Calculated properties

r2SCAN+rVV10 run on LiCuGa2Se2S2 [No. 5] finished: ΔHf = -0.90 eV/atom
PET-MAD-S 1.6 (machine-learned potential) run on Ga3Al3N5As [No. 156] finished: ΔHf = -0.84 eV/atom
vdW-DF2 run on HfPbS3Te [P3m1] finished: ΔHf = -0.91 eV/atom
r²SCAN run on Cs3La3TeS5 [No. 8] finished: ΔHf = -2.09 eV/atom
r2SCAN+D3(BJ) run on Li2BiSbSe4 [No. 10] (remark: doubtful: it includes the strain energy of another functional's geometry) finished: ΔHf = -0.78 eV/atom
SCAN+rVV10 run on Mg2ZrTiO6 [No. 12] (remark: doubtful: it includes the strain energy of another functional's geometry) finished: ΔHf = -3.31 eV/atom
mBEEF run on NaScSSe [No. 156] finished: ΔHf = -1.79 eV/atom
GGA-PBEsol run on YSc2Al2N5 [No. 8] finished: ΔHf = -1.57 eV/atom
r²SCAN run on NaBaAlH6 [F-43m] finished: ΔHf = -0.41 eV/atom
DFT-LDA run on CdRu2Al3 [P4/mmm] finished: ΔHf = -0.45 eV/atom
GGA-PBEsol run on Pd2NiAl3 [No. 123] finished: ΔHf = -0.81 eV/atom
DFT-LDA run on ordered W0.5Mo0.5Si [No. 187] finished: ΔHf = -0.25 eV/atom